DFT results

Q: What does LAK on r²SCAN geometries give for a Ga atom (bonded to 4 O; 3.05 Å from the defect) at an O vacancy with one H 3.9 Å away (charge -1; as H on metal; the missing O was bonded to 1 Ga and 3 Zn; the metals nearest to the vacant site are Zn at 1.5 Å, Zn at 1.6 Å, Zn at 1.8 Å, Zn at 2.0 Å and Zn at 3.3 Å) in amorphous gallium-zinc oxide (1:2 Ga:Zn) (remark: such values missed their lab check; a learned potential made the glass; metals trap two of the electrons, and in HSE06 such forms are almost never as stable as charge +1)?
A: The C_Q(⁷¹Ga) is 17.4 MHz.

Task: estimate the HSE06 on r²SCAN geometries result for a Ga atom (bonded to 4 O; 2.69 Å from the defect) at an O vacancy holding two H (charge +2; as one H on metal and a hydroxyl; the missing O was bonded to 3 Ga; nearest metals Ga at 1.8 Å, Ga at 2.0 Å, Ga at 2.2 Å, Ga at 3.1 Å and Zn at 3.6 Å) in amorphous gallium-zinc oxide (5:1 Ga:Zn) (remark: such values missed their lab check; a learned potential made the glass).
Answer: C_Q(⁷¹Ga) 10.4 MHz

Q: What does HSE06 on r²SCAN geometries give for a Ga atom (bonded to 5 O at 1.89 to 1.97 Å) in amorphous In-Ga-Zn-O (In:Ga:Zn = 1:4:1) (pristine, quenched model 7) (remark: such values missed their lab check; a learned potential made the glass)?
A: The C_Q(⁷¹Ga) is -21.4 MHz.

Q: What does LAK on r²SCAN geometries give for a Ga atom (bonded to 5 O; 3.82 Å from the defect) at interstitial H (charge +1; as a hydroxyl; nearest metals Ga at 2.3 Å, Ga at 2.5 Å, In at 2.5 Å, Ga at 2.6 Å and Ga at 3.0 Å) in amorphous In-Ga oxide (In:Ga = 1:5) (remark: such values missed their lab check; a learned potential made the glass)?
A: The C_Q(⁷¹Ga) is -11.9 MHz.

Q: What does DFT (r2SCAN) give for a Ga atom (bonded to 4 O at 1.82 to 1.98 Å) in amorphous indium-gallium oxide (1:2 In:Ga) (pristine, quenched model 7) (remark: such values missed their lab check; a learned potential made the glass)?
A: The C_Q(⁷¹Ga) is -14.8 MHz and the quadrupole asymmetry parameter η is 0.49.

Task: estimate the DFT (r2SCAN) result for a Ga atom (bonded to 5 O at 1.82 to 1.99 Å) in amorphous Ga2O3 (defect-free, quenched sample 5) (remark: such values missed their lab check; a learned potential made the glass).
Answer: C_Q(⁷¹Ga) 6.8 MHz and quadrupole asymmetry parameter η 0.67

Q: What does DFT (r2SCAN) give for a Ga atom (bonded to 4 O; 3.91 Å from the defect) at an O vacancy holding one H (charge +1; as H on metal; the missing O was bonded to 2 Ga and 1 Zn; nearest metals Ga at 1.8 Å, Zn at 2.0 Å, Ga at 3.1 Å, Ga at 3.5 Å and Zn at 3.6 Å) in amorphous gallium-zinc oxide (1:1 Ga:Zn) (remark: such values missed their lab check; a learned potential made the glass)?
A: The C_Q(⁷¹Ga) is 24.4 MHz and the quadrupole asymmetry parameter η is 0.85.

Q: What does LAK on r²SCAN geometries give for a Ga atom (bonded to 4 O; 2.86 Å from the defect) at interstitial H (charge +1; as a hydroxyl; nearest metals Ga at 2.3 Å, Ga at 2.5 Å, Ga at 2.5 Å, Ga at 2.9 Å and Zn at 3.0 Å) in amorphous In-Ga-Zn-O (In:Ga:Zn = 2:3:1) (remark: such values missed their lab check; a learned potential made the glass; includes a lasting rearrangement of the glass)?
A: The C_Q(⁷¹Ga) is -24.7 MHz.

Task: estimate the DFT (r2SCAN) result for a Ga atom (bonded to 4 O; 3.82 Å from the defect) at an O vacancy (charge 0; the missing O was bonded to 2 Ga and 1 Zn; nearest metals Zn at 1.3 Å, Ga at 1.6 Å, Ga at 2.8 Å, Ga at 3.2 Å and Ga at 3.5 Å) in amorphous Ga-Zn oxide (Ga:Zn = 2:1) (remark: such values missed their lab check; a learned potential made the glass; includes a lasting rearrangement of the glass).
Answer: C_Q(⁷¹Ga) -12.7 MHz and quadrupole asymmetry parameter η 0.74

Task: estimate the DFT (r2SCAN) result for a Ga atom (bonded to 6 O at 1.91 to 2.16 Å) in amorphous In-Ga-Zn-O (In:Ga:Zn = 3:2:1) (pristine, quenched model 5) (remark: such values missed their lab check; a learned potential made the glass).
Answer: C_Q(⁷¹Ga) 16.0 MHz and quadrupole asymmetry parameter η 0.86

Task: estimate the LAK on r²SCAN geometries result for a Ga atom (bonded to 5 O; to 4 O without the defect; 3.61 Å from the defect) at interstitial H (charge -1; as H on metal; nearest metals Ga at 1.5 Å, Ga at 1.7 Å, Ga at 2.9 Å, In at 3.0 Å and In at 3.3 Å) in amorphous In-Ga oxide (In:Ga = 1:1) (remark: such values missed their lab check; a learned potential made the glass; usually not the lowest form at this charge; the sign means little, as η is near 1).
Answer: C_Q(⁷¹Ga) -14.4 MHz

Task: estimate the DFT (r2SCAN) result for a Ga atom (bonded to 4 O; 2.84 Å from the defect) at an O vacancy holding one H (charge +1; as H on metal; the missing O was bonded to 2 Ga and 1 Zn; nearest metals Ga at 1.6 Å, Zn at 2.6 Å, Ga at 2.7 Å, Ga at 2.9 Å and Ga at 3.1 Å) in amorphous In-Ga-Zn-O (In:Ga:Zn = 1:2:1) (remark: such values missed their lab check; a learned potential made the glass).
Answer: C_Q(⁷¹Ga) -11.0 MHz and quadrupole asymmetry parameter η 0.77

Q: What does LAK on r²SCAN geometries give for a Ga atom (bonded to 4 O; to 5 O without the defect; 2.60 Å from the defect) at an O vacancy with one H 2.3 Å away (charge -1; as H on metal; the missing O was bonded to 1 In and 2 Ga; the metals nearest to the vacant site are Ga at 1.5 Å, Zn at 1.6 Å, Zn at 2.3 Å, Ga at 2.5 Å and Ga at 3.0 Å) in amorphous InGaZnO4 (remark: such values missed their lab check; a learned potential made the glass; metals trap two of the electrons, and in HSE06 such forms are almost never as stable as charge +1)?
A: The C_Q(⁷¹Ga) is 29.2 MHz.

Q: What does LAK on r²SCAN geometries give for a Ga atom (bonded to 4 O; 3.59 Å from the defect) at an O vacancy (charge 0; the missing O was bonded to 2 In and 2 Ga; nearest metals Ga at 1.6 Å, Ga at 1.7 Å, In at 2.6 Å, In at 2.8 Å and Ga at 3.4 Å) in amorphous indium-gallium oxide (2:1 In:Ga) (remark: such values missed their lab check; a learned potential made the glass; includes a lasting rearrangement of the glass)?
A: The C_Q(⁷¹Ga) is 22.8 MHz.

Q: What does HSE06 on r²SCAN geometries give for a Ga atom (bonded to 4 O; 3.41 Å from the defect) at interstitial H (charge -1; as H on metal; nearest metals Zn at 1.6 Å, In at 1.9 Å, Ga at 3.4 Å, Zn at 3.5 Å and Zn at 3.5 Å) in amorphous In-Ga-Zn-O (In:Ga:Zn = 2:1:2) (remark: such values missed their lab check; a learned potential made the glass; usually not the lowest form at this charge; the sign means little, as η is near 1)?
A: The C_Q(⁷¹Ga) is 7.4 MHz.